First-principles data

At the r2SCAN+rVV10 level, bis(cyclopentadienyl)dimethylhafnium adsorbed on clean Co(0001) (0.84 nm² supercell) shows a shortest distance from the molecule's C to the surface's Co of 2.22 Å, an elongation of the molecule's most stretched Hf-C bond on adsorption of 6 % and a net Bader charge of the adsorbed molecule of 0.06 e.